SbGaNAs in R3m / PBEsol / formation energy: 0.15 eV per atom
TaAs in P-6m2 / optB88-vdW / elastic constant C13: 134.3 GPa / elastic constant C33: 341.0 GPa / elastic constant C44: 172.6 GPa / Poisson's ratio (Hill average): 0.244 / longitudinal speed of sound in a polycrystal: 5.053 km/s / transverse speed of sound in a polycrystal: 2.939 km/s
InBN2 in P-4m2 / PBEsol / elastic constant C13: 155.2 GPa / elastic constant C33: 428.7 GPa / elastic constant C44: 119.7 GPa / Poisson's ratio (Hill average): 0.279 / longitudinal speed of sound in a polycrystal: 7.603 km/s / transverse speed of sound in a polycrystal: 4.212 km/s
Ga8P3As5 in P2, #3 / r2SCAN / lattice constant a: 7.899 Å / lattice constant b: 5.582 Å / lattice constant c: 8.825 Å / density: 4.891 g/cm³ / mean distance to the nearest neighbour: 2.397 Å / β of the conventional cell: 116.5 °
BaNbS3 in P63/mmc, #194 / PBE / density of states within about 0.2 eV of the Fermi level: 0.327 states/eV per atom
NaSb in P4/mmm, #123 / PET-OMat-S (machine-learned potential) / lowest optical phonon at the zone centre (negative if imaginary): 105.5 cm⁻¹
Al4TeSe2S in P3m1, #156, -0.75% biaxial strain in the (0001) plane / LDA / volume: 24.4 Å³ per atom
Te2As2S in C2/m, #12, -1.2% biaxial strain in the (100) plane / LDA / energy relative to the unstrained cell: 2.425 meV/atom / mean in-plane stress, positive in tension: -1.338 GPa
Co2PtSi6 in Immm, #71 / MACE-MPA-0 (machine-learned potential) / formation energy: -0.47 eV per atom
TaW in Cmmm, #65, -2.4% biaxial strain in the (100) plane / PBEsol / lattice constant a: 3.287 Å / lattice constant b: 4.463 Å / lattice constant c: 4.400 Å / density: 18.77 g/cm³ / mean distance to the nearest neighbour: 2.746 Å / shortest distance from Ta to its first shell of neighbours: 2.746 Å
TaNbCN in P-6m2, #187, +2% biaxial strain in the (0001) plane / LDA / density of states within about 0.2 eV of the Fermi level: 0.513 states/eV per atom
Fe2As (diiron arsenide) in P4/nmm, #129 / r2SCAN (remark: doubtful: it includes the strain energy of another functional's geometry) / formation energy: 0.04 eV per atom